tetragonal AlNi2Mn2 (I4/mmm)
functional: r2SCAN+rVV10
highest magnetic moment on any atom: 3.55 μ_B
saturation magnetization: 0.00 T
magnitude of the spin polarization at the Fermi level: 0.0 %
ferromagnetic stabilization energy relative to the lowest competing magnetic order: -131 meV per magnetic atom

NaTiS2 (R-3m)
functional: DFT-r2SCAN
remark: the magnetic order is undecided
highest magnetic moment on any atom: 0.73 μ_B
saturation magnetization: 0.00 T
ferromagnetic stabilization energy relative to the lowest competing magnetic order: -1 meV per magnetic atom

orthorhombic MnUC2 (Pnma)
functional: DFT-r2SCAN
highest magnetic moment on any atom: 2.27 μ_B
saturation magnetization: 0.00 T
magnitude of the spin polarization at the Fermi level: 0.0 %
ferromagnetic stabilization energy relative to the lowest competing magnetic order: -13 meV per magnetic atom

monoclinic Mo2LiF7 (C2/m)
functional: r2SCAN+U
highest magnetic moment on any atom: 1.75 μ_B
saturation magnetization: 0.52 T
ferromagnetic stabilization energy relative to the lowest competing magnetic order: 3 meV per magnetic atom

MnFeIrPt (P4mm)
functional: DFT-PBE
highest magnetic moment on any atom: 3.27 μ_B
saturation magnetization: 0.00 T
magnitude of the spin polarization at the Fermi level: 0.0 %
ferromagnetic stabilization energy relative to the lowest competing magnetic order: -210 meV per magnetic atom

triclinic MnO2H (P1)
functional: r2SCAN+U+rVV10
remark: the magnetic order is undecided
highest magnetic moment on any atom: 3.45 μ_B
saturation magnetization: 1.26 T
ferromagnetic stabilization energy relative to the lowest competing magnetic order: 0.3 meV per magnetic atom

orthorhombic AuFe2F3 (Fmm2)
functional: r2SCAN+U
highest magnetic moment on any atom: 3.27 μ_B
saturation magnetization: 0.00 T
ferromagnetic stabilization energy relative to the lowest competing magnetic order: -52.9 meV per magnetic atom

orthorhombic RuCl2F (Immm)
functional: r2SCAN+rVV10
highest magnetic moment on any atom: 0.61 μ_B
saturation magnetization: 0.15 T
magnitude of the spin polarization at the Fermi level: 100 %
ferromagnetic stabilization energy relative to the lowest competing magnetic order: 1 meV per magnetic atom

LiMnN (P21/c)
functional: DFT-r2SCAN
highest magnetic moment on any atom: 2.67 μ_B
saturation magnetization: 0.00 T
magnitude of the spin polarization at the Fermi level: 0.0 %
ferromagnetic stabilization energy relative to the lowest competing magnetic order: -336.3 meV per magnetic atom

trigonal Os2BaO6 (P-31m)
functional: DFT-r2SCAN
highest magnetic moment on any atom: 1.16 μ_B
saturation magnetization: 0.00 T
ferromagnetic stabilization energy relative to the lowest competing magnetic order: -282 meV per magnetic atom

monoclinic CrFe3O6 (C2)
functional: r2SCAN+U
highest magnetic moment on any atom: 3.92 μ_B
saturation magnetization: 0.32 T
ferromagnetic stabilization energy relative to the lowest competing magnetic order: -206 meV per magnetic atom

tetragonal SnAlRh4Mn2 (P4/mmm)
functional: DFT-r2SCAN
highest magnetic moment on any atom: 4.00 μ_B
saturation magnetization: 0.94 T
magnitude of the spin polarization at the Fermi level: 34 %
ferromagnetic stabilization energy relative to the lowest competing magnetic order: 91 meV per magnetic atom

triclinic NbMnF6 (P-1)
functional: DFT-r2SCAN
highest magnetic moment on any atom: 4.21 μ_B
saturation magnetization: 0.00 T
ferromagnetic stabilization energy relative to the lowest competing magnetic order: -14 meV per magnetic atom

orthorhombic FeLi2Cl4 (Cmmm)
functional: r2SCAN+rVV10
highest magnetic moment on any atom: 3.54 μ_B
saturation magnetization: 0.00 T

tetragonal GdLi3F6 (P4/nmm)
functional: r2SCAN+rVV10
remark: the magnetic order is undecided
highest magnetic moment on any atom: 6.83 μ_B
saturation magnetization: 0.80 T
ferromagnetic stabilization energy relative to the lowest competing magnetic order: 0.0 meV per magnetic atom

monoclinic VCuKO4 (C2/c)
functional: DFT-r2SCAN
highest magnetic moment on any atom: 0.60 μ_B
saturation magnetization: 0.00 T
ferromagnetic stabilization energy relative to the lowest competing magnetic order: -20.2 meV per magnetic atom

YNi4Mn3O12 (Im-3)
functional: DFT-r2SCAN
remark: the magnetic order is undecided
highest magnetic moment on any atom: 3.27 μ_B
saturation magnetization: 0.49 T
magnitude of the spin polarization at the Fermi level: 100 %
ferromagnetic stabilization energy relative to the lowest competing magnetic order: -1 meV per magnetic atom

trigonal NiF3 (P312)
functional: r2SCAN+U
highest magnetic moment on any atom: 1.71 μ_B
saturation magnetization: 0.00 T
ferromagnetic stabilization energy relative to the lowest competing magnetic order: -4.5 meV per magnetic atom

RbPuO4 (Pmmm)
functional: DFT-r2SCAN
highest magnetic moment on any atom: 1.08 μ_B
saturation magnetization: 0.00 T
magnitude of the spin polarization at the Fermi level: 38 %

LiVO2 (C2/m)
functional: r2SCAN+U
highest magnetic moment on any atom: 1.48 μ_B
saturation magnetization: 0.00 T
ferromagnetic stabilization energy relative to the lowest competing magnetic order: -56 meV per magnetic atom

trigonal Mn4NaCsP4 (P-3m1)
functional: DFT-r2SCAN
highest magnetic moment on any atom: 3.62 μ_B
saturation magnetization: 0.00 T
magnitude of the spin polarization at the Fermi level: 0.0 %
ferromagnetic stabilization energy relative to the lowest competing magnetic order: -237 meV per magnetic atom

tetragonal MoCrSr2O6 (I4/m)
functional: r2SCAN+U+rVV10
highest magnetic moment on any atom: 2.29 μ_B
saturation magnetization: 0.00 T
ferromagnetic stabilization energy relative to the lowest competing magnetic order: -63 meV per magnetic atom

monoclinic FeBaSiO4 (P2_1)
functional: r2SCAN+U
highest magnetic moment on any atom: 3.27 μ_B
saturation magnetization: 0.44 T
ferromagnetic stabilization energy relative to the lowest competing magnetic order: 0.0 meV per magnetic atom

triclinic LiFeAsO5H (P-1)
functional: r2SCAN+rVV10
highest magnetic moment on any atom: 3.96 μ_B
saturation magnetization: 0.00 T
ferromagnetic stabilization energy relative to the lowest competing magnetic order: -70 meV per magnetic atom

orthorhombic Mn16O31 (Fmm2)
functional: r2SCAN+U
remark: the magnetic order is undecided
highest magnetic moment on any atom: 3.14 μ_B
saturation magnetization: 0.05 T
ferromagnetic stabilization energy relative to the lowest competing magnetic order: -15 meV per magnetic atom

rhombohedral NbSn2CrO6 (R3)
functional: r2SCAN+rVV10
highest magnetic moment on any atom: 2.36 μ_B
saturation magnetization: 0.00 T
ferromagnetic stabilization energy relative to the lowest competing magnetic order: -3 meV per magnetic atom

triclinic Al2Ni3Li2O8 (P1)
functional: r2SCAN+U
highest magnetic moment on any atom: 1.65 μ_B
saturation magnetization: 0.00 T
ferromagnetic stabilization energy relative to the lowest competing magnetic order: -94 meV per magnetic atom

cubic IrMnK2O6 (Fm-3m)
functional: DFT-PBE
highest magnetic moment on any atom: 2.30 μ_B
saturation magnetization: 0.08 T
magnitude of the spin polarization at the Fermi level: 13 %
ferromagnetic stabilization energy relative to the lowest competing magnetic order: 37 meV per magnetic atom

KGeOsO5 (C2/c)
functional: DFT-r2SCAN
highest magnetic moment on any atom: 1.06 μ_B
saturation magnetization: 0.00 T
ferromagnetic stabilization energy relative to the lowest competing magnetic order: -268 meV per magnetic atom

rhombohedral PuRb2F6 (R-3m)
functional: r2SCAN+rVV10
remark: the magnetic order is undecided
highest magnetic moment on any atom: 3.50 μ_B
saturation magnetization: 0.17 T
ferromagnetic stabilization energy relative to the lowest competing magnetic order: 0.0 meV per magnetic atom

rhombohedral IrCo3Y2 (R-3m)
functional: DFT-r2SCAN
highest magnetic moment on any atom: 1.74 μ_B
saturation magnetization: 0.00 T
magnitude of the spin polarization at the Fermi level: 0.0 %
ferromagnetic stabilization energy relative to the lowest competing magnetic order: -17 meV per magnetic atom

hexagonal PdNpAs (P6_3/mmc)
functional: DFT-r2SCAN
highest magnetic moment on any atom: 3.81 μ_B
saturation magnetization: 0.74 T
magnitude of the spin polarization at the Fermi level: 81 %
ferromagnetic stabilization energy relative to the lowest competing magnetic order: 6 meV per magnetic atom